When La1 Mg1 Sn1 in I4/mmm, #139 is calculated with SevenNet-0 (machine-learned potential), the enthalpy of formation is -0.6 eV per atom. When AlIn3P3Sb in Pm (+2.4% uniaxial strain along [100]) is calculated with PET-MAD-S 1.6 (machine-learned potential) (remark: without LO-TO splitting), the highest optical phonon frequency at Γ is 407 1/cm. We ran SevenNet-l3i5 (machine-learned potential) on Cr1 Ru2 Sn1 in R-3m, #166 and found that its volume per atom is 15 A^3/atom. When Cu1 Fr2 I6 Mo1 in Fm-3m, #225 (at 1.5 GPa) is calculated with PBEsol+U (remark: not the ground state), the highest spin moment of any atom is 2.348 μB. We ran GGA-PBEsol on Cd1 Sb1 Sc1 Te1 in R3m, #160 and found that its lowest optical phonon frequency at Γ (imaginary shown as negative) is 23.11 1/cm. We ran LDA on Ge2Sn in I-4m2 and found that its calculated band gap is 0.0 eV. When P5 Y1 in P2_1/m, #11 (ε_[010] = +1.6%, uniaxial) is calculated with MACE-MPA-0 (machine-learned potential), the lowest optical phonon frequency at Γ (imaginary shown as negative) is 88.71 1/cm. When Ge2 Nb1 Ta1 Zr2 in Immm, #71 is calculated with SevenNet-l3i5 (machine-learned potential), the volume per atom is 19 A^3/atom. When SrAu3Ga2 in P6/mmm is calculated with HSE (remark: without LO-TO splitting), the highest optical phonon frequency at Γ is 180 1/cm. When shirokshinite (KNaMg2Si4O10F2) (under uniaxial strain of -4.5% in the [100] direction, other dimensions fixed) is calculated with r²SCAN, the average nearest-neighbor distance is 1.771 Å, the smallest first-neighbour distance of silicon is 1.582 Å and the longest Si–X distance (X = first-shell neighbor) is 1.637 Å. We ran r²SCAN on In1 Rb1 Se1 in Cmcm, #63 (ε_[010] = +2%, uniaxial) (remark: doubtful: the gap is so narrow that the bands may be crossed or inverted) and found that its calculated minimum direct energy gap is 0.109 eV. We ran r²SCAN on Ga1 Si1 Ti1 in Cmcm, #63 (ε_[010] = +0.8%, uniaxial) and found that its lowest optical phonon frequency at Γ (imaginary shown as negative) is 106.1 1/cm. We ran GGA-PBEsol on Ag1 Cd1 I3 in C2/m, #12 and found that its volume per atom is 35 A^3/atom. We ran HSE on BaCu2 in P6/mmm and found that its volume per atom is 26 A^3/atom. When Ir1 Ru2 W1 in P4/mmm, #123 is calculated with GGA-PBEsol, the elastic-constant Debye temperature TD is 472.5 K. We ran SevenNet-0 (machine-learned potential) on O12 Tl6 W1 in R-3, #148 and found that its volume per atom is 14 A^3/atom. When Ge2 Si3 Sn1 in I-4m2, #119 (ε_[001] = -3.6%, uniaxial) is calculated with HSE, the volume per atom is 23 A^3/atom. When Ba1 Na1 P1 in P4/nmm, #129 is calculated with vdW-DF3-opt2, the calculated minimum direct energy gap is 0.474 eV. When Sc2C in P-3m1 (+1% biaxial strain in the (0001) plane, other dimensions held) is calculated with GGA-PBEsol, the lowest optical phonon frequency at Γ (imaginary shown as negative) is 207.7 1/cm. When Al3 Pt1 Zr2 in P3m1, #156 (with the lattice vectors of Ti2PtAl3) is calculated with r²SCAN, the average nearest-neighbor distance is 2.666 Å and the average nearest-neighbor distance at the 12-coordinate Zr site is 2.960 Å. We ran GW (G₀W₀@PBE) on Cu1 Rb5 Sb2 in R-3m, #166 (with the lattice vectors of K5CuSb2) and found that its calculated minimum direct energy gap is 2.075 eV. We ran r²SCAN on Cd1 O6 Pt1 Sn2 in Cmmm, #65 (ε_[001] = -1.5%, uniaxial) and found that its DOS within ~0.2 eV of EF is 0.061 states/eV per atom, its E(ε) − E(0) is 2.157 meV per atom and its uniaxial stress σ (positive in tension) is -3.684 GPa. We ran HSE on TaV2Ga in P4/mmm (remark: without LO-TO splitting) and found that its highest optical phonon frequency at Γ is 283 1/cm. We ran r²SCAN on As4 Ge3 in P6_3/m, #176 and found that its volume per atom is 27 A^3/atom.